Formula & Space group & Method & Result \\
\hline
LiClO4·3H2O & P63mc & r2SCAN+rVV10 & magnitude of C$_Q$(H) 0.276 MHz; H NQR frequency ν$_{NQR}$ (highest line) 0.215 MHz; Cl-site V$_{zz}$ -0.44 ×10²¹ V/m²; EFG asymmetry parameter η at the Cl site 0.00; magnitude of C$_Q$(Cl) 0.876 MHz; Cl NQR frequency ν$_{NQR}$ (highest line) 0.438 MHz \\
Sr$_2$Cu$_3$InGa$_4$ & P$\bar{4}$m2, no. 115 & r2SCAN & plasma energy 5.21 eV; rms Fermi velocity ⟨v_F²⟩^(1/2) 7.04 ×10⁵ m/s; ρλ 13.2 ×10⁻¹⁶ Ω m²; minimum plasma energy ħω_p 4.13 eV; maximum plasma energy ħω_p 5.68 eV; product of resistivity and electron mean free path along the most favourable axis 10.8 ×10⁻¹⁶ Ω m² \\